Calculated properties

the reaction cyclo[C(CH3)(NCH3)N(CH3)SiH]* → SiHN(C(CH3)(NCH3))(CH3)* on Ni/Si-terminated NiSi(010) (axes b < a < c)
functional: RPBE//rev-vdW-DF2
activation energy (Ea) relative to the adsorbed reactant state: 0.11 eV

individual rhodium adatom on the surface of monolayer 1T-PtSe₂
functional: HSE06+D3(BJ)//r2SCAN+rVV10
remark: the same calculation in r2SCAN+rVV10 missed its lab check on metal adatoms
adatom adsorption energy, E_ads = E(slab+atom) − E(slab) − E(atom): -2.517 eV

clean rutile GeO₂(110), ordered monolayer of C6H6O (R-OH → RO* + H*, R = phenyl, H* on a surface anion)
functional: r2SCAN+rVV10 on rev-vdW-DF2 geometries
remark: not checked against measurements; sensitive to the slab's thickness; a small difference, which magnifies errors; at one density or more, protons moved, so the layer isn't quite the equation's product
ΔE per added molecule (3.74 → 4.20 molecules/nm², ΔE < 0 favorable): -1.1 eV

α-cristobalite SiO2(101) with 4.9 single silanols per nm², reaction B-O-H* + AlMe3 → B-O-AlMe2* + CH4 (next cycle's ligand exchange; following O-H* + BCl3 → O-BCl2* + HCl and then O-BCl2* + H2O → O-BCl(OH)* + HCl and then O-BCl(OH)* + H2O → O-B(OH)2* + HCl; the grafted B is bonded to one O of the surface), 1.63 nm² cell
functional: RPBE//r2SCAN+rVV10
remark: not checked against measurements; other bonds change too
ΔE from infinitely separated reactants to infinitely separated products: -1.79 eV
reaction energy from isolated reactants to adsorbed products (before desorption): -1.65 eV
desorption energy E_des of the gaseous product: -0.14 eV

Si₂H₆ adsorbed on I-precovered Mo(110) with 5.3 I atoms per nm², simulation cell of 1.12 nm² in the surface plane
functional: optB88-vdW//rev-vdW-DF2
remark: the same calculation in rev-vdW-DF2 missed its lab check on clean surfaces; an adsorbed state may be short-lived; only a state on top of the layer, and a chemisorbed one may have been missed; it may split as it lands
energy of adsorption (negative = exothermic): -0.39 eV

amorphous indium gallium zinc oxide with an atomic ratio of In:Ga:Zn = 10:1:1, O atom (bonded to 4 In; to 3 In without the defect; 3.15 Å from the defect) at interstitial H (charge -1; as a hydroxyl; nearest metals Ga at 2.4 Å, In at 2.6 Å, In at 2.7 Å, In at 2.7 Å and In at 3.2 Å)
functional: LAK on r2SCAN geometries
remark: such values missed their lab check; a learned potential made the glass; metals trap two of the electrons, and in HSE06 such forms are almost never as stable as charge +1; includes a lasting rearrangement of the glass
¹⁷O NMR quadrupolar coupling parameter C_Q: 1.65 MHz

reactant complex of the gas-phase protolysis Ir(Me-amd)(CO)2 + HCl → IrCl(CO)2 + HMe-amd, singlet; HMe-amd: N,N'-dimethylacetamidine, Me-amd: N,N'-dimethylacetamidinate
functional: ωB97X-D3(BJ)
H–N separation for the bond created by the reaction: 2.83 Å
bond order (Mayer) of the H–N bond formed on going from reactants to products: 0.00

Rh(η4-C4H6)Cp/purge/O₃/purge/H₂/purge sequence for thermal ALD of Rh on Rh(100), doses: 10 Pa for 2 s then 100 Pa for 10 s then 100 Pa for 10 s, with 5 s purges
functional: a mean-field microkinetic model on r2SCAN+rVV10//rev-vdW-DF2 (worse than guessing on published processes)
remark: this model missed its lab check; the precursor already loosens a ligand as it lands; the model has no sink for the precursor's carbon, so any that stays limits growth; saturation is unsure, as dense layers rebuild the surface; self-limited growth; not yet steady
net Rh GPC at 100 °C: 2.1 atoms/nm²

RhSi (Pnma), Al migration by the vacancy mechanism, on Si's site, paired with a vacancy of Si, axes b < a < c
functional: optB86b-vdW on r2SCAN geometries
remark: not checked against measurements; activation energies built on it missed their lab check
migration energy along [010]: 0.89 eV
Em (3D), upper bound: 1.76 eV
energy of the highest solute–vacancy exchange transition state above the lowest-energy solute–vacancy pair: 0.81 eV

N on O's site with added F near the interface of amorphous SiO2 on amorphous InGaZnO4 (model 2), 3.5 Å into the amorphous InGaZnO4 from interface 1
functional: r²SCAN
remark: one site in one model; includes a wider rearrangement of the stack; an unsure charge correction; not checked against measurements
binding energy (positive if bound) relative to interstitial F 7.0 Å into the amorphous InGaZnO₄, Fermi level at the VBM of amorphous InGaZnO₄: 0.87 eV
Eb (positive if bound) vs. interstitial F 7.0 Å into amorphous InGaZnO₄, EF at mid-gap of amorphous InGaZnO₄: 0.87 eV

cubic Al₈SbAs₇ (No. 216), Ta in an interstitial position, chemically ordered alloy
functional: DD-RSH-CAM
r_min(Ta–Al), charge state q = +2: 2.70 Å
r_min(Ta–Al), charge state q = +1: 2.63 Å
r_min(Ta–Al), charge state q = 0: 2.57 Å

perovskite (SrZrO₃)_8 cell with 1 O missing and Na occupying 2 of the Sr positions, minimum-energy configuration among those sampled, fully optimized, Pm symmetry, a ≤ b ≤ c in pseudocubic notation, monodomain, clamped-cell response at 0 K
functional: GGA-PBEsol
remark: the same calculation in r2SCAN+rVV10 missed its lab check; the cell is polar, so this may be a frozen ferroelectric's response
lowest principal static k-value: 29.7
middle eigenvalue of ε_static: 37.7
ε_static (largest eigenvalue): 38.3

COOH adsorbed on Ru(0001) precovered with 1.3 dmpd per nm², 1.59 nm² cell, dmpd: 2,4-dimethylpentadienyl
functional: optB88-vdW//rev-vdW-DF2
remark: the same calculation in rev-vdW-DF2 missed its lab check on clean surfaces; the clean surface's cell may differ in width
change in adsorption energy relative to the clean surface (positive = weaker binding): -0.05 eV

reaction cyclo[C(CH3)(Si)CHCHCHCH]* → (MeCp)* + Si* on Si-terminated HfSi(210) (axes b < c < a)
functional: rev-vdW-DF2
remark: this method missed its lab check; the barrier may be too low, as DFT didn't follow the whole path
activation energy (Ea) relative to the adsorbed reactant state: 0.26 eV

fluorinated wurtzite ZnO(10-10), with 11.9 F per nm², In atom (in C2H6In; bonded to 2 C, and to O and F of the surface) of reacted InMe3 (split into C2H6In (on F and O) and CH3 (on Zn)), coverage 0.75 per nm²
functional: r2SCAN ΔSCF on r2SCAN+rVV10 geometries
remark: its lab check passed, but had no case like this; the surface is metastable, as it has a lower form; its calibration, in a metal, may not carry over; other products may be lower
In 3d5/2 core-level binding energy (CLBE, from the surface's pre-adsorption vacuum level, aligned to one measured peak): 451.31 eV

Si(111), with one H on each top Si atom, reaction Si-H* + Ta(NMe2)5 → Si-Ta(NMe2)4* + HNMe2 (ligand exchange on a hydrogen-ended surface), 1.15 nm² cell
functional: HSE06-D3(BJ)//r2SCAN+rVV10
remark: not checked against measurements
adsorption energy E_ads of the reactant (negative = exothermic): -0.76 eV
ΔE from infinitely separated reactants to infinitely separated products: 0.19 eV
energy of the separated products relative to the separated reactants for the best site identified: 0.12 eV
reaction energy from isolated reactants to adsorbed products (before desorption): -0.30 eV
desorption energy E_des of the gaseous product: 0.48 eV